DFT results

KNaMgSiS4 (space group I222) was studied in r2SCAN+D3(BJ)-ATM (remark: doubtful: the cell and its end members may not have kept one structure), where its enthalpy of mixing ΔH_mix from the I-42m end members Na2MgSiS4 and K2MgSiS4 equals 9.222 meV atom⁻¹.